- HfO₆SnZr (P3m1, trigonal): PET-OMat-S (machine-learned potential) cell volume per atom 11 A^3/atom